Simulation summary

zincblende SiC, B_{C}, in its lowest form at each charge
functional: HSE06
remark: it may have changed its form; not checked against measurements
formation energy at -1% strain under [110] uniaxial stress relative to the unstrained crystal, charge state 0, energetically most favourable orientation: -21 meV